Computed values

* Sr2RuGaN [P4/mmm]: optPBE-vdW density of states within about 0.2 eV of the Fermi level 0.455 states/eV per atom
* SrZrO3 [R3c]: r²SCANh calculated band gap 5.14 eV
* tetragonal InPd7 [No. 139], +1% uniaxial strain parallel to [100]: PET-MAD-S 1.6 (machine-learned potential) volume 15.4 Å³/atom
* orthorhombic CaLaP4Ru4 [No. 65]: r²SCAN+SOC formation energy -1.09 eV/atom
* tetragonal MgTe3Zn2 [No. 115]: GGA-PBEsol (remark: doubtful: two programs disagree under PBEsol) lattice thermal conductivity along the c axis at 300 K 6.307 W/(m K)
* orthorhombic As2MgSr2 [No. 36]: r²SCAN+D3(BJ) (remark: doubtful: it includes the strain energy of another functional's geometry) formation energy -1.29 eV/atom
* monoclinic Si2YZn2 [No. 12], at the lattice parameters of YAl2Si2: HSE03 calculated band gap 0.00 eV
* monoclinic Co2MgO6Sr3 [No. 5]: GGA-PBEsol (remark: not the ground state) magnetic moment 0.50 μB/atom